DFT results

Ruddlesden-Popper distrontium stannate (space group I4/mmm), -2.4% (100) biaxial strain; PBEsol; CBM effective mass 0.36 m0
β-Zr₂N₂S, +0.75% shear deformation between [1-100] and [11-20]; r2SCAN; CBM effective mass 0.43 m0